When a carbon-on-oxygen substitution paired with hydrogen in an interstitial position in beta-Ga2O3 (O site with Ga coordination number 3 and average bond distance 1.91 Å, supercell moment 1 μB for charge 0, 0 μB for charge -1) is calculated with DD-r2SCAN (remark: one charge is never the lowest (negative U); such barriers missed their lab check, and real ones can be far lower), the classical capture barrier from the configuration-coordinate curves (electron capture at charge 0) is 0.22 eV and the Marcus capture barrier (electron capture at charge 0) is 0.23 eV.